InO6ScSnSr (R3, No. 146)
functional: SOGGA
average electron effective mass: 0.32 m_e

AlCu2GaO4 (Pmma, No. 51)
functional: DFT-PBEsol
average electron effective mass: 0.54 m_e

Ag2S2SnTe (Cmc2_1, No. 36)
functional: DFT-r2SCAN
average electron effective mass: 0.09 m_e

InNaP2S3Se3 (P1, No. 1)
functional: mTASK
average electron effective mass: 0.70 m_e

Mg3SSe2Te3Zn3 (Pm, No. 6)
functional: r2SCAN-L
average electron effective mass: 0.18 m_e

K2PtS2 (Immm, No. 71)
functional: mBJ
average electron effective mass: 0.86 m_e

Mg5S2Te3 (I-4m2, No. 119)
functional: DFT-PBEsol
average electron effective mass: 0.20 m_e

Al4As3In2P3 (P3m1, No. 156)
functional: DFT-PBEsol
average electron effective mass: 0.32 m_e